Simulation summary

Calculations on gaseous TaH3I2 with ωB97X-D3(BJ) yield a μ of 1.71 D.
With r2SCAN, we obtain for Ta_Hf-V_O in HZO (HfZrO4) (space group Pc) (chemically ordered alloy, most stable configuration at every charge state) (remark: not checked against measurements) a minimum principal component of the elastic dipole tensor, charge state +1, Fermi level at the valence band maximum (positive for expansion) of -10.5 eV, a second-largest principal value of the elastic dipole tensor Pij at q = +1 with the Fermi level at the valence band edge (positive sign for expansion) of -8.0 eV and a largest principal value of the elastic dipole tensor in charge state +1 with the Fermi level at the VBM (positive for lattice expansion) of -2.5 eV.
Calculations on Ge_Al-V_N in aluminum nitride (AlN) (total magnetic moment 0 μB for q = -2 and 1 μB for q = -3) with r2SCAN (remark: such values missed their lab check) yield a luminescence band width at 0 K for capture of a hole by the defect with charge -3 of 0.44 eV.
With transition-state theory on r²SCAN+rVV10, we obtain for a single Zr adatom at a close-packed step on vicinal Ag(100) (remark: this method missed its lab check on barriers; the adatom is metastable, as it's lower once it enters or rearranges the surface; functionals disagree on its spin; the prefactor is assumed, and may be tenfold off) a per-path rate constant for interlayer exchange down the step at 25 °C of 8.4e+08 s⁻¹, a per-path rate constant for interlayer exchange down the step at 100 °C of 4.3e+09 s⁻¹, a per-path rate constant for interlayer exchange down the step at 250 °C of 2.8e+10 s⁻¹ and a per-path rate constant for interlayer exchange down the step at 400 °C of 7.8e+10 s⁻¹.
With PBE0-D3(BJ)//ωB97X-D3(BJ), we obtain for the entrance complex for the W(CH2)(CH3)5 + H2O abstraction channel of the gas-phase W(CH3)6 + OH reaction (doublet state) (remark: not checked against measurements) a 298 K enthalpy referenced to the isolated reactants of -7.5 kJ/mol.
With DD-r²SCAN, we obtain for V_Ge in α-quartz germania (space group P3121) (total magnetization (μB): 1 for q = -1, 0 for q = -2, metastable minimum for q = -1) (remark: one charge is never the lowest (negative U)) a double acceptor level (-2/-1) above Ev of 4.91 eV and a double acceptor level (-2/-1) below Ec of 2.91 eV.
With TASK on r²SCAN geometries, we obtain for Zn2SnO4 (P4122) with 25% Si substitution for Sn (3.1×10²¹ cm⁻³) (neutral dopants in a periodic supercell, undoped r2SCAN lattice parameters, without SOC) (remark: the same calculation in HSE06 missed its lab check; other states lie between the host-like edges) a calculated doping-induced band gap change between the host-like band edges of 0.051 eV.
With PBEsol, we obtain for randomly distributed Ag_Ni substitutional defects in nickel monosilicide (NiSi) (space group Pnma) (defect-to-lattice-site ratio 12.0:100, corresponding to 24% of the nickel positions) an electronic density of states at the Fermi energy, N(EF) of 0.35 states/(eV atom).
With r²SCAN-D4/SMD//B3LYP-D4, we obtain for the aqueous cleavage of the Si-O bond of SiF3-OSi(OH)3 (a cluster model of SiO2) by OH⁻ (4 further explicit waters, etchant at 1 mol/L, associative path) (remark: this method missed its lab check; the change with temperature is unreliable) a common logarithm of the transition-state theory (TST) rate per bond per second in 1 molar etchant at 80 °C of 4.1.
Calculations on the reaction La(dmae)* + Cl* + Hdmae(g) → La(dmae)2* + HCl(g) (dmae = 2-dimethylaminoethoxide) at a top La atom (originally bonded to 8 Cl) on LaCl3 (10-10) (1.96 nm² surface cell) with r²SCAN+rVV10 (remark: not checked against measurements) yield an energy of reaction for ligand uptake of 0.02 eV.
Calculations on the reaction Si3H8* → SiH3SiH2SiH2* + H* on Co/Si-terminated CoSi(100) precovered with 3.4 CH2CHCH2 per nm² (1.17 nm² cell) with r²SCAN+rVV10//rev-vdW-DF2 (remark: the same calculation in rev-vdW-DF2 missed its lab check on clean surfaces' barriers; the layer rearranges into a higher form than its reference, and a lower one may exist; it may split as it lands; the slab's lower magnetic state isn't used) yield an activation energy from the adsorbed reactant of 0.07 eV.
With r2SCAN, we obtain for diffusion of the F interstitial or interstitialcy along the (11-21) twin boundary in WC-type TaN (remark: not checked against measurements) a migration barrier along [1-100] of 1.87 eV, a migration barrier along [11-2-6] of 1.98 eV, a migration barrier along the easiest direction, referenced to bulk of -1.99 eV and a migration barrier in the easiest direction minus the bulk's, plus the segregation energy of -3.10 eV.
With r²SCAN+rVV10 on r²SCAN geometries, we obtain for Cr interstitial in a-Si3N4 (charge 0 e, most stable site in each amorphous cell, cell-averaged) (remark: not checked against measurements; a learned potential made the glass; the guest binds to a flaw of the glass in some cells; the glass settled further in some cells) a solution energy relative to bulk Cr of 0.32 eV and a solution energy with a gas-phase Cr atom as reference of -3.43 eV.
Calculations on a single Ne atom on free-standing single-layer 1H-WSe2 with a monovacancy in the upper Se plane with RPBE-D3(0) on r²SCAN+rVV10 geometries (remark: r2SCAN+rVV10 missed its lab check on the few such cases measured) yield an energy of the upper-side physisorbed state relative to the separated gas and sheet, negative if bound of -0.068 eV.
Calculations on the reaction Na-O + NH3 → Na-NH2 + H-O of one molecule with one Na-O bond in non-crystalline Na2Si2O5 (lowest value found among bonds of this type) with r²SCAN on r²SCAN+rVV10 geometries (remark: the same calculation in r2SCAN+rVV10 missed its lab check on reaction energies; a learned potential made the glass; the search is unsure in glasses with a metal; includes a lasting rearrangement of the glass) yield an overall reaction energy from the free gas molecule and guest-free glass to the product (negative if downhill) of 0.38 eV.
With binary-encounter-Bethe (BEB) theory on G0W0 levels//ωB97X-D3(BJ), we obtain for gaseous Ga(EtCp)Me2 (name: (ethylcyclopentadienyl)dimethylgallium) (remark: this method missed its lab check) a peak electron-impact TICS of 28.0 Å².
Calculations on a Zn atom (bonded to 3 O at 1.91 to 1.93 Å) in a-InGaZnO (In:Ga:Zn = 1:4:1) (quenched, defect-free, sample ID 4) with HSE06 on r²SCAN geometries (remark: such values missed their lab check; a learned potential made the glass) yield a ⁶⁷Zn quadrupole coupling constant (C_Q) of 48.0 MHz.
Calculations on substitutional F on the S site in a freestanding puckered SnS monolayer with HSE06 yield a thermodynamically stable charge state with the Fermi level at mid-gap of 1 e, a maximum stable defect charge q_max of 1 e and a lowest stable charge state of -1 e.
Calculations on a C atom (in a molecule with no bond to the surface; bonded to N and 3 C; one of 2 alike) of intact adsorbed Mo(NtBu)2(NMe2)2 on NH2/NH-terminated β-Si3N4(0001) with 6.0 NH2 nm⁻² and 6.0 NH nm⁻² (adsorbed at a surface density of 0.67 × 10¹⁴ per cm²) with r²SCAN+rVV10 yield a length of the C–N bond of 1.44 Å, a bond length d(C-C) of 1.53 Å and a z − z(top heavy atom of the adsorbate-free surface) of 6.9 Å.
With ωB97M-V/C-PCM//B3LYP-D4, we obtain for the aqueous cleavage of the Si-H bond of Si(OH)3-H by F⁻ with NH4⁺ (with 3 extra water molecules treated explicitly, 1 mol L⁻¹ preassembled etchant, via an associative pathway) (remark: this method missed its lab check) a complexation free energy at 25 °C (reactant complex minus separated reactants) of 9.8 kJ/mol, a Gibbs free energy change at 25 °C from the separated reactants to transition state 1 (Si-F bond-forming step) of 34.0 kJ/mol, a ΔG(separated reactants → intermediate adduct) at 25 °C of 19.8 kJ/mol, a ΔG‡ of TS2 (Si–H scission with H transfer, 25 °C) measured from the separated reactants of 73.2 kJ/mol and a Gibbs free energy of the product complex relative to the separated reactants at 25 °C of -71.6 kJ/mol.
Calculations on an H atom (of a hydroxyl; nearest O at 0.987 and 1.75 Å; its O has Ga at 2.00 Å (which has 5 O), Zn at 2.10 Å (4 O), Zn at 2.15 Å (3 O)) at interstitial H (charge -1; as a hydroxyl; nearest metals Zn at 2.6 Å, Zn at 2.6 Å, Zn at 2.6 Å, Ga at 2.6 Å and Zn at 2.8 Å) in a-InGaZnO (In:Ga:Zn = 1:3:6) with LAK on r²SCAN geometries (remark: such values missed their lab check, which had only other elements; a learned potential made the glass; it may ionize in a larger cell; metals trap two of the electrons, and in HSE06 such forms are almost never as stable as charge +1; includes a lasting rearrangement of the glass) yield a ²H quadrupole coupling constant C_Q of 0.223 MHz and an EFG tensor asymmetry of 0.03.
Calculations on F_i in bixbyite indium(III) oxide (total magnetic moment 1 μB for q = 0 and 0 μB for q = -1) with DD-r²SCAN yield an acceptor level (-1/0) above Ev of 1.55 eV and an acceptor level (-1/0) below Ec of 1.97 eV.
Calculations on the reaction of adsorbed MoO2Br2 with adsorbed SiI3 to adsorbed MoO2Br and adsorbed SiBrI3 on Si-terminated hexagonal MoSi2(10-11) with harmonic transition-state theory on r²SCAN+rVV10//rev-vdW-DF2 (remark: the same calculation in rev-vdW-DF2 missed its lab check on barriers; the surface itself rearranges; close to its periodic image, so may depend on the cell's size; further bonds break past the saddle) yield a log10(k_rev/s⁻¹) at 300 °C, per site at unit coverages of 10.3.
With HSE06-D3(BJ)//r²SCAN+rVV10, we obtain for the etch step (*O)3Si(OH) + HF(g) + H2O(g) → (*O)2SiF(OH) + *OH + H2O(g) (HF breaking the Si-O back bond, with H2O as the proton's relay) on amorphous SiO2 with a free OH density of 1.4 nm⁻² (at the Si atom initially coordinated to four O atoms at 1.62, 1.63, 1.65 and 1.66 Å, breaking the 1.66 Å bond, 1.45 nm² supercell) (remark: r2SCAN+rVV10 missed its lab check on barriers; one patch of a glass that a learned potential made; one site of one small amorphous model; the surface is metastable, as it has a lower form) a barrier height ΔE‡ above the adsorbed pre-reaction complex of 0.72 eV.
Calculations on Au_Si-Fe_i in silicon (Si) (charge 0, spin 3/2, about Cs symmetry, nucleus: Si with 3 Si at 2.34 to 2.39 Å, 1 Au at 2.47 Å and 1 Fe at 2.57 Å, 2.57 Å from the atom with the most spin, mean of 2 alike) with r²SCAN on HSE06 geometries (remark: the isotropic part lacks core polarization) yield an A_iso(²⁹Si) of 8.45 MHz and an anisotropic ²⁹Si hyperfine constant b (A∥ = a + 2b) of 2.86 MHz.
Calculations on vacancy-mediated migration of magnesium in titanium diboride (TiB2) (space group P6/mmm) (substitutional on the Ti site, paired with a Ti vacancy, chemical potentials limited by the elemental phases or spontaneous vacancy formation, competing compounds neglected) with r2SCAN (remark: this method missed its lab check; may not be converged with the cell's size; diffusion in real samples may be far faster) yield a diffusion activation energy at the equilibrium vacancy concentration under Ti-rich conditions of 11.11 eV and a diffusion activation energy at the equilibrium vacancy concentration under B-rich conditions of 7.75 eV.
With r²SCAN+rVV10, we obtain for the W(110)/Al0.67Sc0.33N(0001)/Pt(111) capacitor, listed top to bottom, with wurtzite Al0.67Sc0.33N, short-circuited (8 cation planes thick, ordered alloy with zigzag chains of the rarer cation, fcc Pt and bcc W strained to fit the film, abrupt single-domain model) (remark: not checked against measurements; an electrode reconstructed) a difference in average electron barrier height of the two interfaces (polarization up minus down) of 0.00 eV, a ΔE (Pup state minus P_down state) of 1.81 J m-2 and a voltage on the top electrode that equalizes the depths of the two ferroelectric wells, to first order of -0.83 V.
Calculations on a C atom (in C5HF6O2; bonded to 3 F and C; one of 2 alike) of reacted hexafluoroacetylacetone (enol) (split into C5HF6O2 (on Ti) and H (on O)) on bare (101) surface of anatase TiO2 (adsorbed at a surface density of 0.86 × 10¹⁴ per cm²) with HSE06 ΔSCF on r²SCAN+rVV10 geometries (remark: not checked against measurements; other products may be lower) yield a C 1s BE shift relative to the free Hhfac molecule (C bonded to 3 F and C), 2-atom average of -1.27 eV.
Calculations on Mg_Ga-Mn_Ga in gallium nitride (GaN) (charge 0, spin 3/2, about Cs symmetry, nucleus: Ga with 4 N at 1.90 to 2.01 Å, 3.23 Å from the atom with the most spin, mean of 2 alike) with r²SCAN on HSE06 geometries yield a ⁶⁹Ga quadrupolar coupling constant CQ of 17.8 MHz and a ∫(ρ↑ − ρ↓) dV over the atom's Voronoi cell of 0.012 electrons.
Calculations on a Ga atom (bonded to 4 O; to 5 O without the defect; 2.29 Å from the defect) at an O vacancy holding one H (charge -1; as H on metal; the missing O was bonded to 1 In and 3 Ga; nearest metals Ga at 1.4 Å, Ga at 2.0 Å, Ga at 2.3 Å, In at 3.1 Å and Ga at 3.3 Å) in amorphous In-Ga mixed oxide with a molar In-to-Ga ratio of 1:2 with LAK on r²SCAN geometries (remark: such values missed their lab check; a learned potential made the glass; metals trap two of the electrons, and in HSE06 such forms are almost never as stable as charge +1) yield a ⁷¹Ga NMR quadrupolar coupling parameter C_Q of 27.3 MHz.
With RPBE on r²SCAN geometries, we obtain for Mn_Nb in niobium (Nb) (space group Im-3m) a local magnetic moment on Mn of 2.62 μB.
With r²SCAN ΔSCF, we obtain for Mg on Ga's site next to Si on Ga's site in β-Ga2O3 (space group C2/m) (charge 0, on the Ga site with 6 O at 1.94 to 2.07 Å and the Ga site with 4 O at 1.84 to 1.87 Å, atom: Mg with 6 O at 2.00 to 2.12 Å, part of the defect) (remark: such values missed their lab check, which had only other elements; the frozen core may make Mg's shifts 10 to 20% too large) a Mg 2p BE shift referenced to the magnesium-on-gallium defect with charge -1 of 0.54 eV, a Mg 2p initial-state CLS vs. Mg_Ga (q = -1) of 0.51 eV and a final-state component of the Mg 2p CLS (vs. Mg_Ga with q = -1) of 0.03 eV.